Simulation summary

[r²SCAN+rVV10] rhombohedral Bi₂Se₃, Mo_Bi (remark: the spin is unsure): number of unpaired spins in charge state +3 = 0.0, number of unpaired spins in charge state +2 = 1, number of unpaired spins in charge state +1 = 2, number of unpaired spins in charge state 0 = 3, local magnetic moment on the Mo atom in charge state +2, within its PAW sphere = 1.22 μB, local magnetic moment on the Mo atom in charge state +1, within its PAW sphere = 1.91 μB
[rev-vdW-DF2] the reaction Ir(acac)2* + O* → Ir(CH3C(O)CHC(CH2)O)(acac)* + OH* on Ir(100), acac: acetylacetonate (remark: the barrier may be too low, as DFT didn't follow the whole path; the barrier may be far too high, as the path may not begin at the reactant's lowest pose): length of the breaking C-H bond in the transition state = 1.49 Å, H-O bond length in the transition state (forming bond) = 1.13 Å, magnitude of the TS imaginary frequency with the slab atoms held fixed = 714 cm^-1, total net Bader charge of the adsorbed species in the TS geometry = -0.95 e, zero-point energy correction to the forward activation energy = -0.05 eV
[DFT-r2SCAN] Ga_Al substitutional defect near the Al₂O₃/GaN(0001) interface, 4.9 Å into amorphous Al₂O₃ from interface 2 (N face, (000-1), of GaN), site bonded to 5 O (remark: one site in one model; one charge is only metastable; the glass itself may hold the carrier; includes a wider rearrangement of the stack; not converged with the cell's size; the same calculation in HSE06 missed its lab check): Et − Ev (-1/-2), GaN = 2.76 eV
[HSE06//r²SCAN+rVV10] initially bare amorphous HfO2, after adsorbing 7.5 HCl per nm², removal of one surface atom as H2O(g), 1.20 nm² cell (remark: not checked against measurements; a rebuilt layer, which a real surface needn't reach; an upper bound; one patch of a glass that a learned potential made): removal energy of the most easily removed site found, with surface species providing any ligands = 0.78 eV
[rev-vdW-DF2] reaction Hf(CH3O)(MeCp)* → Hf(MeCp)* + CH3O* on Si-terminated HfSi(210) (axes b < c < a) (remark: this method puts whole depositions too far uphill): reaction energy at infinite separation of the adsorbed species = 1.05 eV
[r²SCAN+rVV10//rev-vdW-DF2] H₂O* on PhEt-covered Mo(110) (1.7 PhEt nm⁻²), 1.75 nm² cell, PhEt: ethylbenzene (remark: the same calculation in rev-vdW-DF2 missed its lab check on clean surfaces; the search may have missed a lower arrangement of the layer): binding energy to the surface (negative if bound) = -0.65 eV
[LAK + Landauer transport] θ-CuAl₂ (211) twin boundary with Ag replacing Cu, segregant areal density 2.71 nm^-2 (remark: the same calculation in r2SCAN missed its lab check on pure metals' clean boundaries; may include another fault beside the boundary; may not be converged): excess specific resistance relative to the clean boundary = 0.015 fΩ m², area-specific resistance = 0.962 fΩ m², average probability of electron reflection = 47.3 %, specific Landauer conductance (per unit area) = 0.4914 ×10¹⁵ S/m²
[DFT-r2SCAN] HfO₄Zr (No. 7), Hᵢ–Y_Hf, chemically ordered alloy, most stable configuration at every charge state (remark: not checked against measurements): defect relaxation volume in charge state -2 at EF = E_VBM = 9.9 Å3, Ω_rel for q = -2 with EF at the conduction-band minimum = 5.7 Å3, strain derivative of the defect formation energy, dE_f/dε, for biaxial tension in the (001) plane, q = -2, EF at the VBM = -88 meV/%, dE^f/dε under [100] uniaxial tension, charge state -2, EF = EV = 23 meV/%
[r²SCAN+rVV10//rev-vdW-DF2] CHCCHO adsorbate on Rh(100) (remark: the same calculation in rev-vdW-DF2 missed its lab check): binding energy to the surface (negative if bound) = -4.59 eV, formation energy relative to CH₄(g), H₂O(g) and H₂(g) = 3.07 eV
[DFT-r2SCAN] TiAl3 (I4/mmm), Ar migration by the interstitial mechanism, at rest Ar takes a site of Al and pushes that atom out (remark: not checked against measurements; the lowest interstitial has a host atom off its site, which may take a high barrier to reach; in the undisturbed crystal it would dissolve less, bind to vacancies much more strongly and perhaps move faster; reaching this path from the most stable site may cost more): migration energy Em within the (001) plane excluding ZPE = 1.40 eV, migration energy Em within the (001) plane including zero-point energy = 1.40 eV
[DFT-PBEsol] wurtzite ZnO with Na on 8.33% of the cation sites and B on 8.33% of the cation sites, stress-free, one quasi-random Zn40Na4B4O48 cell, single domain (remark: not checked against measurements): piezoelectric coefficient e33 = 1.34 C/m2, piezoelectric coefficient e31 = -0.45 C/m2, piezoelectric coefficient e15 = -0.44 C/m2, clamped-film piezoelectric coefficient e31,f = -1.12 C/m2
[r²SCAN+rVV10 on rev-vdW-DF2 geometries] single Re atom on freestanding monolayer 1H-TaS₂ with an O_S substitutional defect in the upper face (remark: this method missed its lab check; noisy, as this method makes the sheet falsely magnetic): depth of the deepest binding site below the free-atom energy (positive if bound) = 6.35 eV, ETS − E_free atom for penetration through the sheet = -2.57 eV, energy relative to an adatom on the pristine sheet at its deepest site = -0.80 eV, transition-state energy for passing through the sheet, relative to an adatom on the pristine sheet = 2.98 eV
[r²SCAN+rVV10] borophosphosilicate glass with three B and two P to 14 Si (modelled as Si28B6P4O75), reaction P-O + HCl → P-Cl + H-O of one molecule with one P-O bond, at one 1.58 Å bond picked for a low product, with the attacked P bonded to 4 O, and the leaving O to 1 P and 1 Si at an angle of 122° to the bond (remark: this method missed its lab check on reaction energies; the glass is a bond-switching model; other bonds change too; the molecule splits at another bond first): energy of the product minus that of the free molecule plus the empty glass = -0.16 eV
[PBEsol on HSE06 geometries] tetragonal rutile O₂Sn, Ru_Sn, charge +1, spin 3/2, about D2h symmetry, nucleus: O with 3 Sn at 2.06 to 2.07 Å, 4.25 Å from the atom with the most spin, mean of 8 alike: ¹⁷O Fermi contact term = -0.49 MHz, anisotropic ¹⁷O hyperfine coupling constant b (A∥ = a + 2b) = -0.36 MHz, ¹⁷O nuclear quadrupole coupling e²Qq/h = 6.53 MHz, atomic spin population (Voronoi partitioning) = 0.005 electrons
[RPBE ΔSCF on r²SCAN+rVV10 geometries] Ru(0001), with a quarter layer of O in hcp hollows (2×2), Si atom (bonded to 3 O and C) of intact adsorbed (3-aminopropyl)triethoxysilane, coverage 0.57 per nm² (remark: not checked against measurements): core-level Si 2p3/2 binding-energy shift (relative to Si bonded to 3 O and C in gaseous APTES, after adding the adsorbate-free surface's work function) = 0.66 eV
[DFT-r2SCAN] a-In-Ga-O (cation ratio In:Ga = 1:5), O atom (bonded to 1 In and 2 Ga; 3.36 Å from the defect) at interstitial H (charge -1; as a hydroxyl; nearest metals Ga at 2.3 Å, Ga at 2.8 Å, Ga at 2.8 Å, Ga at 2.8 Å and Ga at 3.2 Å) (remark: not checked against measurements; a learned potential made the glass; the structure isn't a minimum in HSE06; metals trap two of the electrons, and in HSE06 such forms are almost never as stable as charge +1; without the cell's charged background, about 0.2 eV higher per unit of positive charge; with the core hole its sign may differ): ΔEB(O 1s, initial state) with respect to the pristine-film O average = 0.07 eV, initial-state oxygen 1s core-electron binding energy minus that of the same atom without the defect = -0.03 eV
[rev-vdW-DF2] P migration toward the Al-terminated (100) face of RuAl from below, 1.4 P/nm², subsurface (2.15–4.3 Å) → surface, most stable sites (remark: not checked against measurements; metastable, as a structure with a displaced host atom lies over 1 eV lower; the saddle leads to a state with a displaced host atom; not the effective barrier, as the route passes a lower minimum that would trap the atom): energy of the saddle point relative to the starting site, without zero-point energy = 0.07 eV
[ωB97X-D3(BJ)] gaseous SnH3(hmds), name: (bis(trimethylsilyl)amido)trihydridotin: ZPE = 6.853 eV
[DFT-PBEsol] B substituting for Si at the Σ9 (221)[1-10] symmetric tilt grain boundary in diamond-cubic Si, charge -1e, solute coverage 1/1.33 nm⁻² (remark: not checked against measurements; no finite-size charge correction): ΔE_seg for the most stable segregation site, bulk Si substitutional reference (negative = attractive) = -0.15 eV
[r²SCAN+rVV10] O₂ adsorbed on the bare (0001) facet of Re, molecular adsorbate, areal density 0.95 nm⁻² (remark: at best metastable, as a reacted form is lower in r2SCAN+rVV10): net charge of the adsorbed species by Bader partitioning = -0.61 e, Δφ upon adsorption = 0.37 eV, absolute value of the Hirshfeld magnetic moment on the adsorbate = 0.00 μB
[r²SCAN+rVV10] amorphous GeO2, one Ar atom, at one cell's lowest site, centred 3.38 Å from the nearest atom of the undisturbed glass, closest contact Ar to O 3.39 Å, at rest (remark: a learned potential made the glass): highest harmonic eigenfrequency of the guest with the glass immobilised = 50 cm^-1, 2nd highest harmonic vibrational wavenumber of the guest in the rigid glass = 50 cm^-1, harmonic vibrational frequency of the guest's 3rd highest mode with the glass atoms frozen = 30 cm^-1
[DFT-r2SCAN] a-In–Ga–Zn–O with cation ratio In:Ga:Zn = 1:1:2, Zn atom (with a share of the trapped electrons; neighbours O at 1.95, 2.02 and 2.10 Å; nearest metal In at 2.69 Å; 1.61 Å from the defect) at an O vacancy (charge 0; the missing O was bonded to 2 In and 2 Zn; nearest metals Zn at 1.6 Å, In at 1.9 Å, In at 2.4 Å, Zn at 2.6 Å and Ga at 3.3 Å) (remark: not checked against measurements; a learned potential made the glass; with the core hole its sign may differ): ΔEB(Zn 1s, initial state) with respect to the pristine-film Zn average = 0.87 eV, initial-state zinc 1s core-electron binding energy minus that of the same atom without the defect = 0.74 eV
[HSE06-D3(BJ)//r²SCAN+rVV10 with a ωB97M-V cluster correction] α-quartz SiO₂(10-10) with 7.6 × 10¹⁴ vicinal silanols cm⁻², etch step (*O)2Si(OH)2 + H2O(g) → (*O)Si(OH)3 + *OH (H2O breaking the Si-O back bond; once the site has reacted with 1 H2O), lateral cell size: 1.31 nm² (remark: not checked against measurements): adsorption energy of the pre-reaction complex (negative if exothermic) = -0.64 eV, E_rxn (product minus isolated reactants) = 0.04 eV
[r²SCAN+rVV10] rock-salt Zn₀.₆₇Mg₀.₃₃O with 12.5% La substitution and 6.25% compensating cation vacancies (both per cation site), σ = 0, single SQS configuration, Zn₂₃Mg₁₆La₆O₄₈ (remark: this method missed its lab check): energy difference from the wurtzite phase, E − E_wurtzite = 28.7 meV per formula unit
[DFT-HSE06] Nb_Mo+C_S complex, two substituents on neighbouring sites, in isolated free-standing monolayer 2H-MoS₂ (remark: not checked against measurements): formation energy when neutral (from bcc Nb, graphite, bcc Mo and α-S) = 3.58 eV
[HSE06-D3(BJ)//r²SCAN+rVV10] fluorinated α-Al₂O₃(0001) with 10.2 F/nm², ligand transfer F* + AlCl(CH3)2 → CH3* + AlFCl(CH3), which hands CH3 to a top Al atom (originally bonded to 2 O and 2 F), in-plane supercell area: 1.37 nm2 (remark: not checked against measurements; the starting site has a lower form): energy of the lowest-energy bound state located relative to the separated reactants = -2.18 eV, ΔE (most strongly bound state found → separated products) = 1.88 eV
[r²SCAN on HSE06 geometries] monoclinic ZrO2 (P21/c), Mg on Zr's site next to Y on Zr's site, charge 0, spin 1/2, about C1 symmetry, nucleus: O with 1 O at 1.32 Å, 1 Mg at 2.30 Å and 1 Zr at 2.32 Å, with the most spin (remark: the sign means little, as η is near 1): ¹⁷O nuclear quadrupole coupling e²Qq/h = 14.6 MHz
[DFT-r2SCAN] a-In–Ga–Zn–O with cation ratio In:Ga:Zn = 3:2:1, O atom (bonded to 1 In, 1 Ga and 1 Zn; 2.78 Å from the defect) at an O vacancy holding one H (charge +1; as H on metal; the missing O was bonded to 1 In, 2 Ga and 1 Zn; nearest metals Ga at 1.8 Å, In at 2.0 Å, Ga at 2.6 Å, Zn at 3.1 Å and Ga at 3.2 Å) (remark: such values missed their lab check; a learned potential made the glass): ¹⁷O quadrupolar coupling constant C_Q = 5.84 MHz, η (EFG) = 0.15
[RPBE at r²SCAN's lattice] wurtzite GaN (No. 186), Liᵢ, C3v-symmetric defect, net charge +1: interatomic distance d_Li–N from the defect Li, averaged over 3 adjacent N atoms = 1.958 Å
[HSE06 (relaxed in HSE06)] substitutional hydrogen on an oxygen site, H_O, in amorphous indium hafnium zinc oxide (In:Hf:Zn = 3:1:2), averaged over sites, EF = CBM, ½O₂ and ½H₂ references (remark: a learned potential made the glass; not checked against measurements; some of its traps are shallow in r2SCAN, and may ionise in a larger cell; at some sites another trap is over 1 eV lower): energy required to form the defect in charge state -1 = 4.32 eV
[PBE0-D4//rev-vdW-DF2] solid Os(cod)(C7H5F3) (C7H5F3 has SMILES FC(F)(F)c1ccccc1), molecular crystal, s.g. P212121, 4 f.u. per primitive cell, hypothetical, ruthenium-analogue packing (remark: the same calculation in rev-vdW-DF2 missed its lab check on differences between like compounds): sublimation energy excluding zero-point and thermal contributions = 97.2 kJ/mol, sublimation enthalpy at 298 K, estimated as the static lattice energy magnitude minus 2RT = 92.2 kJ/mol, D4 dispersion correction to the static sublimation energy = 106.1 kJ/mol
[RPBE on rescaled r²SCAN geometries] orthorhombic Si₂Ti (No. 63), free-standing (001) nanofilm (thickness 0.71 nm), number of atomic layers N = 4 (remark: not checked against measurements): E − E_bulk per atom at 0 K = 0.370 eV/atom, energy relative to bulk, normalised to the nominal surface area (T = 0 K) = 1.46 J/m^2